Simulation summary

With HSE06, we obtain for a neutral selenium vacancy (VSe) in ordered CdS0.75Se0.25 in Pm, No. 6 (32-site supercell) a calculated maximum gap around the Fermi energy of 2.173 eV and a calculated electronic gap between occupied and empty levels of 2.173 eV.

With MS0, we obtain for a neutral calcium self-interstitial (Ca_i) in Ca3Mg4 in P6_3/m, No. 176 (28-atom supercell, Mg-rich conditions) (remark: doubtful: it includes the strain energy of another functional's geometry) an E_form of 1.04 eV.

Calculations on a substitutional gallium impurity at the silicon site (GaSi) (next to 1 Si, 5 Ti and 3 Zr) in Si4Ti3Zr2 in P2_1/c, No. 14 (site fraction 1/16) with r²SCAN+SOC yield an electronic density of states near the Fermi level (within about 0.4 eV) of 0.614 states/eV per atom.

Calculations on neutral antisite ruthenium on the platinum sublattice (RuPt) (5-fold site) in Ga4Pt3RuY2 in P-4m2, No. 115 (supercell size: 40 atoms, reference: pure elements) with PET-OMat-S (machine-learned potential) yield an E_form of 1.65 eV.